First-principles data

According to DFT-r2SCAN, Ti2MnIr [#123] has a net magnetization of 0.00 μB/atom.
According to r2SCAN+U+rVV10, Cs3FeI5 [#28] (remark: the magnetic order is undecided) has a net magnetization of 0.22 μB/atom.
At the DFT-r2SCAN level, Eu3Cu2Se4 [#166] (remark: the magnetic order is undecided) shows a maximum local magnetic moment of 6.85 μB, a saturation magnetic polarisation Js of 1.13 T, an absolute DOS spin polarization at EF of 100 % and an E(lowest non-FM order) − E(FM) of 0.0 meV per magnetic atom.
According to r2SCAN+rVV10, Mn2InGaAl2Te6Se2 [#6] has a mass density of 4.99 g/cm3, an E_hull (compound itself excluded from the hull) of 43 meV per atom and a crystal binding energy relative to isolated atoms of 3.46 eV per atom.
At the DFT-r2SCAN level, HfMn3Co4 (310) [#229] shows a surface energy of 2.33 J/m².
According to r2SCAN+U, Na4Fe3AlO8 [#1] has a modulus of rigidity of 32 GPa and an elastic modulus of 84 GPa.
According to DFT-r2SCAN, BePN2 [#12] has a V/N of 9.5 Å³ per atom.
According to DFT-r2SCAN, the (100) surface of Ta2ReSi [P42/nbc] has an electron work function of 3.96 eV.
According to diffusion Monte Carlo on cohesion (with LDA's fixed nodes), Si2CNF [#156] has a DMC cohesive energy of 5.85 eV per atom.
At the r2SCAN+rVV10 level, Hg9(AsO4)4 [#161] shows a V/N of 14.8 Å³ per atom.
At the DFT-r2SCAN level, MgFeGa [C2/c] shows a mass density of 5.41 g/cm3, an E_hull (compound itself excluded from the hull) of 6 meV per atom, a crystal binding energy relative to isolated atoms of 3.21 eV per atom and an electronic density of states at the Fermi level N(EF) of 0.43 per eV per atom.
According to DFT-r2SCAN, Na3LiFe4O12 [#146] has a net magnetization of 0.00 μB/atom.